Crystal, System, Theory, Remark, Result
beta-Ga2O3, "F_O–Ca_Ga center, minimum-energy configuration at every charge state", hybrid DFT (HSE06), the supercell may bias an open shell's anisotropy; not checked against measurements, "slope of the formation energy with tensile biaxial strain in the (001) plane (charge +1, Fermi level at the valence band top) -236 meV/%; slope of the formation energy with tensile strain under uniaxial stress along [100] (charge +1, Fermi level at the valence band top) -51 meV/%"
baddeleyite-type HfO2, "Zr_Hf–S_O center, minimum-energy configuration at every charge state", DFT (r2SCAN), the supercell may bias an open shell's anisotropy; not checked against measurements, "slope of the formation energy with tensile biaxial strain in the (001) plane (charge -1, Fermi level at the valence band top) -319 meV/%; slope of the formation energy with tensile strain under uniaxial stress along [100] (charge -1, Fermi level at the valence band top) -70 meV/%"